the aqueous equilibrium [Y(H2PO4)(H2O)7]²⁺ + H2O ⇌ [Y(HPO4)(H2O)8]⁺ + H⁺, ligand, in any protonation state: phosphate
functional: PBE0-D3(BJ)/SMD//B3LYP-D4 with no outer waters and a literature proton hydration energy
remark: the same calculation in ωB97M-V/SMD missed its lab check; the method's mean absolute error on like measurements is 4.1 log units
pKa at 25 °C: 7.4

Si₂Ti [Cmcm], solute Sb atoms, rich limits set by the pure elements or spontaneous vacancies, ignoring other compounds
functional: RPBE on r²SCAN geometries
remark: the same calculation in r2SCAN missed its lab check
equilibrium activation energy of diffusion by Si vacancies, from its most stable site (Ti-rich): 0.39 eV
equilibrium activation energy of diffusion by Si vacancies, from its most stable site (Si-rich): 1.07 eV

Al(C₂H₅)₃ + PH₃ → Al(C₂H₅)₂(PH₂) + C₂H₆ (gas-phase protonolysis)
functional: transition-state theory with Eckart tunneling on ωB97M-V//ωB97X-D3(BJ)
remark: this method missed its lab check on rates
log10 of the reaction probability per collision (100 °C, high-pressure limit): -15.7
log10 of the reaction probability per collision (200 °C, high-pressure limit): -13.4
log10 of the reaction probability per collision (300 °C, high-pressure limit): -11.8
log10 of the reaction probability per collision (400 °C, high-pressure limit): -10.7

rhombohedral perovskite AlLaO₃, Al-site Co (Co_Al), net spin 3 μB at charge -1 and 2 μB at charge -2
functional: r2SCAN
remark: such energies were too low in their lab check
vertical photoionization energy (electron release from charge -2): 1.24 eV
vertical emission energy if radiative (hole capture at charge -2): 3.14 eV

amorphous In-Ga-Zn oxide (In:Ga:Zn = 1:3:2), O atom (bonded to 2 Ga and 2 Zn; 3.51 Å from the defect) at interstitial H (charge -1; as H on metal; nearest metals Ga at 1.6 Å, Zn at 2.3 Å, Zn at 2.4 Å, Ga at 2.7 Å and Zn at 3.1 Å)
functional: r2SCAN
remark: not checked against measurements; a learned potential made the glass; usually not the lowest form at this charge; without the cell's charged background, about 0.2 eV higher per unit of positive charge; with the core hole its sign may differ
initial-state O 1s binding-energy shift (relative to its element's mean in the defect-free film): 0.51 eV
initial-state O 1s binding-energy shift (relative to the same atom without the defect): 0.05 eV

the reaction 1/2 [RhCl(CO)2]2(g) + 1/6 SiH4(g) → Rh(s) + 1/6 SiCl2(g) + 2 CO(g) + 2/3 HCl(g)
functional: ωB97M-V with measured sublimation enthalpies
remark: this method missed its lab check
reaction enthalpy at 298 K: 0.54 eV

the aqueous cleavage of the Si-O bond of SiF3-OB(OH)2 (a cluster model of borosilicate glass) by acid hydrolysis with H3O⁺, 3 further explicit waters, etchant at 1 mol/L, associative path
functional: ωB97M-V/SMD//B3LYP-D4
remark: this method missed its lab check; probably too high, as the hydronium must stay beside the bond
Gibbs energy of the reactant complex relative to the separated reactants (25 °C): 40.6 kJ/mol
Gibbs energy of the second transition state relative to the separated reactants (H transfer, 25 °C): 57.7 kJ/mol
Gibbs energy of the second intermediate relative to the separated reactants (adduct, 25 °C): 55.5 kJ/mol
Gibbs energy of the third transition state relative to the separated reactants (H transfer, 25 °C): 58.0 kJ/mol

bilayer of H-MoSTe (S-Mo-Te from the bottom) in AbA BaB stacking, sites lettered from the bottom, anions in capitals
functional: rev-vdW-DF2
remark: not checked against measurements; rough, as the gap is nearly or fully closed; sensitive to the choice of valence shells
interlayer spacing between the facing atomic planes: 3.205 Å

rutile O₂Ti, Ti-site Ru (Ru_Ti), net spin 3 μB at charge +1 and 2 μB at charge 0, in a metastable form at charge +1
functional: HSE06
remark: depends on the cell's size; the host also self-traps holes; such energies were too low in their lab check
vertical emission energy if radiative (hole capture at charge 0): 0.73 eV
vertical photoionization energy (hole release from charge +1): 2.44 eV

S occupying a subsurface interstitial site under ferromagnetic Co(0001), 2.1 S atoms/nm², most stable site 2.15 to 4.3 Å deep
functional: RPBE on rescaled rev-vdW-DF2 geometries
remark: the same calculation in rev-vdW-DF2 missed its lab check on pure metals; metastable, as a structure with a displaced host atom lies lower
absorption energy (S taken from gaseous H2S minus H2, negative if exothermic): 2.75 eV
energy relative to S on the surface: 4.30 eV

am-In₂O₃, In atom (bonded to 6 O; 3.42 Å from the defect) at interstitial H (charge +1; as a hydroxyl; nearest metals In at 2.6 Å, In at 2.7 Å, In at 3.1 Å, In at 3.3 Å and In at 3.4 Å)
functional: r2SCAN
remark: not checked against measurements; a learned potential made the glass; includes a lasting rearrangement of the glass; without the cell's charged background, about 0.2 eV higher per unit of positive charge; with the core hole its sign may differ
initial-state In 1s binding-energy shift (relative to its element's mean in the defect-free film): -0.25 eV
initial-state In 1s binding-energy shift (relative to the same atom without the defect): -0.05 eV

gas-phase dissociative ionization e⁻ + AlBr3(PMe3) → AlBr3 + PMe3⁺ + 2 e⁻
functional: CCSD(T)//ωB97X-D3(BJ)
remark: not checked against measurements
thermochemical threshold energy at 0 K: 9.43 eV

β-Si₃N₄(0001) surface with 6.0 OH/nm² and 6.0 NH/nm², reaction O-H* + AlMe3 → O-AlMe2* + CH4 (first ligand exchange), 1.50 nm² cell
functional: transition-state theory on HSE06-D3(BJ)//r²SCAN+rVV10 with a ωB97M-V cluster correction
remark: r2SCAN+rVV10 missed its lab check on barriers
log10 of the rate constant of crossing the barrier in s⁻¹ (from the adsorbed state, 400 °C): 7.6

α-Ge, C–N defect pair (C_Ge–N_Ge), net spin 1 μB at charge 0 and 0 μB at charge -1
functional: HISS
remark: this method missed its lab check
transition level above valence band (0/-1): 0.59 eV
transition level below conduction band (0/-1): 0.47 eV

4H-CSi, C-site Se (Se_C), 4H polytype, charge +2, on the C site with 4 Si at 1.89 Å, atom: Si with 3 C at 1.83 Å and 1 Se at 2.26 Å, 2.3 Å from the defect
functional: r2SCAN
Bader charge of Si (ground state): 2.71 e
change in the Bader charge of Si (from the perfect crystal): -0.03 e

Al [Fm3̄m], interstitial S atom (Sᵢ), most stable site, S next to 4 Al, S taken from S2 gas
functional: RPBE on rescaled r²SCAN geometries
remark: not checked against measurements
solution energy (without zero-point energy): 1.36 eV
solution energy (with zero-point energy from r2SCAN): 1.40 eV